| crystal | space group | system | functional | DOS within ~0.4 eV of E$_{F}$ [states/eV per atom] |
|---|---|---|---|---|
| ZrHfN | Pmn2$_{1}$ | Hf$_{\mathrm{Zr}}^{0}$ center, 24-site supercell | PBEsol | 0.458 |